With rev-vdW-DF2//r²SCAN+rVV10, we obtain for the reaction [C4H9S]* + Hf(NMe2)4 → NMe2* + [C4H9S]Hf(NMe2)3 (Hf(NMe2)4 = tetrakis(dimethylamido)hafnium) at a full inhibitor layer of butanethiol (bound by BuSH → C4H9S* + H*; 4.4 per nm²) on bare NiSi(010), in the setting Pnma, whose b is the shortest axis (1.13 nm² cell) (remark: not checked against measurements; crowded by its periodic images; from a constrained structure, not a true saddle; the slab has a lower form) an activation barrier from the adsorbed state of 4.48 eV.

Calculations on dicarbonyl(cyclopentadienyl)cobalt adsorbed on a full inhibitor layer of butanethiol (bound by BuSH → C4H9S* + ½ H2; 6.1 per nm²), less one molecule per cell, on bare Cu(111) (1.48 nm² cell, gas at 10 Pa) with transition-state theory on rev-vdW-DF2//r²SCAN+rVV10 (remark: not checked against measurements; with estimated vibrations) yield a common logarithm of the fraction of sites occupied by the intact molecule at equilibrium at 250 °C, disregarding reactions of -10.1.

Calculations on the reaction [C4H9S]* + HfCl4 → Cl* + [C4H9S]HfCl3 at a full inhibitor layer of butanethiol (bound by BuSH + NH2* → C4H9S* + NH3; 3.4 per nm²) on Si(100)-(2×1), with one NH2 and one H on each dimer, and every NH2 on the same side of the row (1.18 nm² cell, gas at 10 Pa) with transition-state theory on r²SCAN+rVV10 (remark: not checked against measurements; the separated products may be too high; with estimated vibrations) yield an Arrhenius-form activation energy for release of the gaseous product from the surface at 250 °C of 0.83 eV, a log₁₀ of the Arrhenius prefactor for desorption of the gaseous reaction product, in s⁻¹, at 250 °C of 19.5 and a common logarithm of k_des in s⁻¹ for the volatile product at 250 °C of 11.4.

With transition-state theory on optB88-vdW//r²SCAN+rVV10, we obtain for the reaction Mo(CO)6 → MoC6O6* (in which the surface's O-H bond parts) on hydroxylated m-HfO2(-111) (2.3 terminal OH/nm², 2.3 bridging OH/nm²) (1.31 nm² cell, gas at 10 Pa) (remark: r2SCAN+rVV10 missed its lab check on sticking probabilities; the product can fall back, so it assumes a further step that takes 1 s) a base-10 logarithm of the per-site net rate in s⁻¹ at 150 °C, assuming no competing reactions of -5.2, a base-10 logarithm of the per-site net rate in s⁻¹ at 250 °C, assuming no competing reactions of -7.1, a base-10 logarithm of the per-site net rate in s⁻¹ at 350 °C, assuming no competing reactions of -8.4 and a base-10 logarithm of the per-site net rate in s⁻¹ at 450 °C, assuming no competing reactions of -9.3.